PBEsol+D3 gives F2 H3 K5 (C2/m) a formation enthalpy of -1.38 eV/atom. mBEEF predicts that B1 C3 Fe6 Ho2 (P-6m2) has a calculated band gap of 0.00 eV.